Ni6Ge2Sb (P-62m) | r²SCAN | average Bader charge of Ni: -0.05 e | average Bader charge of Ge: 0.07 e | average Bader charge of Sb: 0.16 e
Np$_{2}$O$_{2}$S (#164) | r²SCAN | net spin moment: 0.00 μ_B/atom
CrMnNbO$_{6}$ (#102) | r2SCAN+U | elastic stiffness C11: 298 GPa | elastic stiffness C12: 210 GPa | elastic stiffness C13: 154 GPa | elastic stiffness C33: 468 GPa | elastic stiffness C44: 121 GPa | elastic stiffness C66: 232 GPa
CrN$_{2}$W (#38) | r²SCAN | avg. Bader vol. (Cr): 10.0 Å^3 | avg. Bader vol. (W): 10.7 Å^3 | avg. Bader vol. (N): 10.0 Å^3
FeRu$_{4}$V$_{5}$ (#123) | r²SCAN | V 3d PDOS per atom integrated over occupied states: 3.8 | centroid of the occupied V 3d PDOS (E$_{F}$ = 0): -2.59 eV | Fe 3d PDOS per atom integrated over occupied states: 6.7 | centroid of the occupied Fe 3d PDOS (E$_{F}$ = 0): -2.76 eV | Ru 4d PDOS per atom integrated over occupied states: 7.3 | centroid of the occupied Ru 4d PDOS (E$_{F}$ = 0): -3.57 eV
Cs$_{2}$O$_{3}$Os (#194) | r2SCAN+rVV10 | avg. Bader vol. (Cs): 38.5 Å^3 | avg. Bader vol. (Os): 29.1 Å^3 | avg. Bader vol. (O): 19.0 Å^3
NaTl2VBr6 (R-3) | r2SCAN+U+rVV10 shifted to the HSE06 gap | static refractive index n(0): 2.04 | high-frequency relative permittivity: 4.16 | index of refraction n for 589 nm light: 2.13 | long-wavelength refractive-index anisotropy: 0.008 | Δn at 589 nm: 0.002 | direct absorption onset at α = 1 μm⁻¹: 2.61 eV
AsAu$_{2}$Ca$_{3}$ (#164) | r²SCAN | nearest-neighbour Ca–Au distance: 3.02 Å | nearest-neighbour Ca–As distance: 3.08 Å
amarantite (Fe$_{2}$O(SO$_{4}$)$_{2}$·7H$_{2}$O) | r2SCAN+U+rVV10 | Fe 3d PDOS per atom integrated over occupied states: 5.6 | Fe 3d-band center vs. VBM (occupied states): -5.43 eV | H 1s PDOS per atom integrated over occupied states: 0.4 | H 1s-band center vs. VBM (occupied states): -6.78 eV | S 3p PDOS per atom integrated over occupied states: 1.2 | S 3p-band center vs. VBM (occupied states): -6.14 eV
Ca$_{2}$Cu$_{3}$Ir (#166) | r²SCAN | average volume per atom: 16.8 Å³/atom
molybdenum trichloride (#163) | r2SCAN+U+rVV10 | pressure coefficient of the band gap dE_g/dP: -44.1 meV/GPa | theoretical volume deformation potential of the band gap a$_{V}$: 0.80 eV | theoretical rate of change of the minimum vertical gap with the natural logarithm of volume: 0.42 eV | fractional change in magnetic moment per fractional change in volume: 0.08 | B: 18.1 GPa
IrMgPtTi (#216) | r²SCAN | Ti 3d PDOS per atom integrated over occupied states: 2.8 | centroid of the occupied Ti 3d PDOS (E$_{F}$ = 0): -3.16 eV | Ir 5d PDOS per atom integrated over occupied states: 8.3 | centroid of the occupied Ir 5d PDOS (E$_{F}$ = 0): -3.27 eV | Pt 5d PDOS per atom integrated over occupied states: 9.1 | centroid of the occupied Pt 5d PDOS (E$_{F}$ = 0): -4.26 eV